We ran PBE on PbSb2O6-type calcium metaantimonate in P-31m, no. 162 and found that its calculated energy gap is 2.66 eV. Measurements on it find a band gap of 3.6 eV (layered structure).
When rock-salt sodium bromide in Fm-3m, no. 225 (biaxially strained by +3% in the (111) plane) is calculated with PBEsol+D3(BJ), the calculated energy gap is 3.99 eV. Experimentally, unstrained NaBr (Fm-3m) has a band gap of 7.7 eV (single crystal).
We ran HSE06@PBE on cubic cadmium(II) selenide in F-43m, no. 216 (uniaxial strain ε = -2.4% along [001]) and found that its calculated energy gap is 1.31 eV. Experimentally, unstrained CdSe (zincblende, F-43m) has a band gap of 1.7 eV (300 K).
When rock-salt barium monoselenide (pressure: 8 GPa) is calculated with B3PW91, the calculated energy gap is 2.83 eV. As measured, BaSe (Fm-3m) at ambient pressure has a band gap of 3.7 eV.